Calculated properties

the reaction CH3CH2OH* → CH3CH2O* + H* on Rh(111) precovered with 1.3 hfac per nm², 1.57 nm² cell, hfac: hexafluoroacetylacetonate
functional: optB88-vdW//rev-vdW-DF2
remark: the same calculation in rev-vdW-DF2 missed its lab check on clean surfaces' barriers
forward activation barrier from the adsorbed reactant: 1.18 eV
E_a,rev (from separately adsorbed products): 1.12 eV

reaction CH₃OH* → CH₂OH* + H* on Ir(111) precovered with 1.9 hfac per nm², 1.61 nm² cell, hfac: hexafluoroacetylacetonate
functional: r²SCAN+rVV10//rev-vdW-DF2
remark: the same calculation in rev-vdW-DF2 missed its lab check on clean surfaces' barriers
forward activation barrier from the adsorbed reactant: 0.98 eV
E_a,rev (from separately adsorbed products): 0.98 eV

C₂H₄* → 2 CH₂* on Al-terminated NiAl(100)
functional: r²SCAN+rVV10//rev-vdW-DF2
remark: the same calculation in rev-vdW-DF2 missed its lab check
forward activation barrier from the adsorbed reactant: 1.65 eV
transition-state energy relative to the gas-phase reactant: -0.27 eV

dissociation of adsorbed Mo((CH₃)₃CN)2(NH₂) into adsorbed Mo((CH₃)₃CN)2 and adsorbed NH₂ on Mo/N-terminated β-Mo₂N(001)
functional: optB88-vdW//rev-vdW-DF2
remark: the same calculation in rev-vdW-DF2 missed its lab check; the program warned about an electronic state
forward activation barrier from the adsorbed reactant: 0.55 eV

CH₃CH(CH₃)OH* → CH₃CH(CH₃)O* + H* on Mo(110) already carrying 4.5 × 10¹⁴ N(CH₃)₂/cm², slab area 1.12 × 10⁻¹⁴ cm² per cell
functional: rev-vdW-DF2
remark: this method missed its lab check on clean surfaces' barriers; the layer rearranges into a higher form than its reference, and a lower one may exist
forward activation barrier from the adsorbed reactant: 0.43 eV

reaction Ni(EtCp)2* → Ni(cyclo[C(CHCH3)CHCHCHCH])(EtCp)* + H* on Ni/Si-terminated NiSi(111) precovered with 2.6 H per nm², slab area 1.54 × 10⁻¹⁴ cm² per cell
functional: optB88-vdW//rev-vdW-DF2
remark: the same calculation in rev-vdW-DF2 missed its lab check on clean surfaces' barriers
forward activation barrier from the adsorbed reactant: 0.94 eV
TS energy shift, covered minus clean surface, gas-referenced: 0.34 eV

the reaction Ru(Me-amd)2(CO)2* → Ru(Me-amd)2(CO)* + CO* on Ru(0001) precovered with 1.3 Me-amd per nm², 1.59 nm² cell, Me-amd: N,N'-dimethylacetamidinate
functional: optB88-vdW//rev-vdW-DF2
remark: the same calculation in rev-vdW-DF2 missed its lab check on clean surfaces' barriers; the search may have missed a lower arrangement of the layer
forward activation barrier from the adsorbed reactant: 0.23 eV
transition-state energy relative to the gas-phase reactant: -4.16 eV

surface Al–CH₃CH(CH₂)CH₃ bond scission, Al(CH₃CH(CH₂)CH₃)3Cl* → Al(CH₃CH(CH₂)CH₃)2Cl* + CH₃CH(CH₂)CH₃*, on the Al-terminated (110) surface of D023 ZrAl₃
functional: RPBE//rev-vdW-DF2
remark: the barrier may be too low, as DFT didn't follow the whole path
forward activation barrier from the adsorbed reactant: 0.41 eV

the reaction Al(N(CH3)3)* → Al* + N(CH3)3* on Al/Cu-terminated η2-CuAl(001) (axes b < c < a)
functional: rev-vdW-DF2
remark: this method missed its lab check
forward activation barrier from the adsorbed reactant: 0.73 eV

reaction SiH3N(CH3)2* → N(CH3)2* + SiH3* on Si-terminated IrSi(011) (axes b < a < c) precovered with 7.6 Cl per nm², slab area 1.57 × 10⁻¹⁴ cm² per cell
functional: rev-vdW-DF2
remark: this method missed its lab check on clean surfaces' barriers; it may split as it lands; the layer rearranges into a higher form than its reference, and a lower one may exist
forward activation barrier from the adsorbed reactant: 1.92 eV

loss of one H atom from adsorbed CH₃CH₂I to the Pt(111) surface, leaving CH₂CH₂I* and H*
functional: rev-vdW-DF2
remark: this method missed its lab check; further bonds break past the saddle
forward activation barrier from the adsorbed reactant: 0.26 eV
transition-state energy relative to the gas-phase reactant: -0.95 eV

reaction Rh(CH2CHCH2)(CO)* → Rh(CH2CHCH2)* + CO* on Si-terminated MnP-type RhSi(011) (axes b < a < c) precovered with 6.3 Cl per nm², slab area 1.58 × 10⁻¹⁴ cm² per cell
functional: r²SCAN+rVV10//rev-vdW-DF2
remark: the same calculation in rev-vdW-DF2 missed its lab check on clean surfaces' barriers; the barrier may be far too high, as the path may not begin at the reactant's lowest pose
forward activation barrier from the adsorbed reactant: 1.12 eV
E_a,rev (from separately adsorbed products): 1.21 eV

reaction SiH* → H* + Si* on Si-terminated Mo3Si(110) precovered with 14.8 Si per nm², slab area 1.35 × 10⁻¹⁴ cm² per cell
functional: RPBE//rev-vdW-DF2
remark: an adsorbed state may be short-lived; the layer has a lower arrangement that the search missed
forward activation barrier from the adsorbed reactant: 0.71 eV

reaction Co(tmeda)Cl2* → CoCl2* + tmeda* on Si-terminated CoSi2(111) precovered with 6.1 I per nm², 1.49 nm² cell, tmeda: tetramethylethylenediamine
functional: RPBE//rev-vdW-DF2
remark: an adsorbed state may be short-lived; the layer rearranges into a higher form than its reference, and a lower one may exist; the search may have missed a lower arrangement of the layer; getting through the layer probably has a higher barrier; the reactant is unbound in this method, so this means little
forward activation barrier from the adsorbed reactant: 1.63 eV

reaction CoCp(CO)2* → Co(cyclo[CCHCHCHCH])(CO)2* + H* on Co/Si-terminated CoSi(100) precovered with 14.1 Si per nm², slab area 1.56 × 10⁻¹⁴ cm² per cell
functional: optB88-vdW//rev-vdW-DF2
remark: the same calculation in rev-vdW-DF2 missed its lab check on clean surfaces' barriers; the surface itself rearranges; the barrier may be too high, as the path starts above the reactants' lowest state
forward activation barrier from the adsorbed reactant: 1.42 eV

bond cleavage in adsorbed SiFCH₃ yielding SiCH₃* + F* on the Mo/Si termination of tetragonal MoSi₂(110)
functional: rev-vdW-DF2
remark: this method missed its lab check
forward activation barrier from the adsorbed reactant: 0.50 eV

reaction Al(hfac)(CH3)* → Al(hfac)* + CH3* on Al/Cu-terminated θ-CuAl2(101), hfac: hexafluoroacetylacetonate
functional: r²SCAN+rVV10//rev-vdW-DF2
remark: the same calculation in rev-vdW-DF2 missed its lab check
forward activation barrier from the adsorbed reactant: 0.78 eV

Hf(NH₂)I₃* → Hf(NH₂)I₂* + I* on Hf/N-terminated HfN(100)
functional: r²SCAN+rVV10//rev-vdW-DF2
remark: the same calculation in rev-vdW-DF2 missed its lab check
forward activation barrier from the adsorbed reactant: 0.54 eV

cyclo[C(CH₃)(SiI₃)CHCHCHCH]* → (MeCp)* + SiI₃* on the Si-terminated ZrSi₂(021) surface (axes c < a < b)
functional: optB88-vdW//rev-vdW-DF2
remark: the same calculation in rev-vdW-DF2 missed its lab check
forward activation barrier from the adsorbed reactant: 0.95 eV
transition-state energy relative to the gas-phase reactant: -0.36 eV